First-principles data

Formula & Symmetry & Case & Functional & ⟨δ⟩ relative to CaSnO₃ or SnO₂ [mm/s] \\
\hline
Sr2Ir4Sn3Sb & P-4m2 & 119Sn Mössbauer spectrum & DFT-r2SCAN & 1.58 \\
FePd₁₂Sn₃ & No. 123 & Mössbauer hyperfine parameters of 119Sn & DFT-r2SCAN & 1.68 \\
Pt₁₂CuSn₃ & No. 123 & Mössbauer hyperfine parameters of 119Sn & DFT-r2SCAN & 1.40 \\
Sr₂Ir₂InSn₃ & No. 8 & Mössbauer hyperfine parameters of 119Sn & DFT-r2SCAN & 1.81 \\
Ca₂Pd₄AuSn₃ & No. 115 & Mössbauer hyperfine parameters of 119Sn & DFT-r2SCAN & 1.84 \\
AuSnF & No. 5 & Mössbauer hyperfine parameters of 119Sn & DFT-r2SCAN & 2.59 \\
Nb₃V₃Sn₂ & No. 25 & Mössbauer hyperfine parameters of 119Sn & DFT-r2SCAN & 1.41 \\
Bi₂Sn₃Te₆ & No. 160 & Mössbauer hyperfine parameters of 119Sn & r²SCAN+rVV10 & 3.14 \\
Pr₅Sn₄ & No. 62 & Mössbauer hyperfine parameters of 119Sn & DFT-r2SCAN & 1.90 \\
La2MgNi4Sn3 & P-4m2 & 119Sn Mössbauer spectrum & DFT-r2SCAN & 1.66 \\
Ca₂PtSn₂ & No. 12 & Mössbauer hyperfine parameters of 119Sn & DFT-r2SCAN & 1.89 \\
Sr₃Mg₂Sn₉ & No. 71 & Mössbauer hyperfine parameters of 119Sn & DFT-r2SCAN & 2.43 \\
LaYAg2Sn2 & P3m1 & 119Sn Mössbauer spectrum & DFT-r2SCAN & 1.76 \\
Ba2NiSn3 & Fmmm & 119Sn Mössbauer spectrum & DFT-r2SCAN & 2.02 \\
IrSn₃S & No. 15 & Mössbauer hyperfine parameters of 119Sn & DFT-r2SCAN & 2.33 \\
Y₂Ni₂Sn₃ & No. 63 & Mössbauer hyperfine parameters of 119Sn & DFT-r2SCAN & 1.81 \\